DFT results

Formula	Symmetry	Case	Theory	Remark	Result
tetragonal LaRu2Si2N	I4/mmm	uniaxial [110] strain of +1.5%	PET-OMat-S (machine-learned potential)	-	energy relative to the unstrained cell 1.782 meV/atom; uniaxial stress, positive in tension 2.394 GPa
orthorhombic SbNbO4	Cmc2_1	-1.6% isotropic strain within the (001) plane	DFT-r2SCAN	-	energy relative to the unstrained cell 5.188 meV/atom; mean in-plane stress, positive in tension -3.756 GPa
hcp gold	P6_3/mmc	uniaxial [11-20] strain of +0.5%	HSE12s	doubtful: the k-mesh, or the interpolation on it, may be too coarse	energy relative to the unstrained cell 0.028 meV/atom; uniaxial stress, positive in tension -0.074 GPa
CsZnTlF4	I4mm	+3% uniaxial strain along [001], other dimensions held	DFT-PBEsol	-	energy relative to the unstrained cell 1.018 meV/atom; uniaxial stress, positive in tension 1.021 GPa